cubic As4Ca3Co4 (No. 217) / r2SCAN / avg. Bader charge (Ca) 1.37 e / avg. Bader charge (Co) -0.04 e / avg. Bader charge (As) -0.99 e
orthorhombic As3PY4 (No. 65) / r2SCAN / density of states at the Fermi level 0.075 per eV per atom
trigonal Cl6CoNaSc (No. 163) / r2SCAN+U / valence band effective density of states Nv at 300 K 8.9e+20 cm⁻³ / E(VB) − E(VB−1) in the spin channel of the valence-band maximum 0.00 eV / energy offset to the valence-band maximum of the other spin channel 0.04 eV
cubic Pd3Sb4U3 (No. 220) / r2SCAN / me* 9.80 m₀
tetragonal LiNa3Te2 (No. 115) / HSE06 / calculated bandgap energy 3.10 eV
trigonal AgF6LiPu (No. 163) / r2SCAN / effective mass of holes in the a–b plane 21 m₀ / hole mass parallel to the c-axis 9.7 m₀
monoclinic dysprosium oxymolybdate (Dy2MoO6) (No. 15) / r2SCAN / ΔEf -3.24 eV/atom
triclinic Cu3O14P4 (No. 2) / HSE06 / calculated bandgap energy 1.77 eV
hexagonal Ir3Zr7 (No. 186), 193Ir Mössbauer effect / r2SCAN / Ir Mössbauer shift δ (w.r.t. Ir metal) 2.94 mm/s
monoclinic I6KNp (No. 12) / r2SCAN+rVV10 shifted to the HSE06 gap / long-wavelength refractive index 2.65 / ion-clamped dielectric constant 7.02 / refractive index at 589 nm 2.04 / birefringence Δn at long wavelengths 0.259 / birefringence Δn at 589 nm 0.352 / energy at which direct absorption first reaches 1 per micrometre 0.61 eV
monoclinic Cl8CuMg3 (No. 12) / r2SCAN+rVV10 / electron effective mass for density of states calculations 19 m₀ / effective density of states at the conduction band edge at 300 K 2.1e+21 cm⁻³ / energy separation to the next conduction band of the same spin 4.27 eV / mh 4.9 m₀ / in-plane effective mass of holes 4.3 m₀ / hole density-of-states effective mass 3.9 m₀
monoclinic CuGeHf2 (No. 11) / r2SCAN / absorptive part of the interband relative permittivity at 0.5 eV 55 / absorptive part of the interband relative permittivity at 0.75 eV 36 / absorptive part of the interband relative permittivity at 1 eV 22 / absorptive part of the interband relative permittivity at 1.25 eV 21 / absorptive part of the interband relative permittivity at 1.5 eV 17 / absorptive part of the interband relative permittivity at 2 eV 13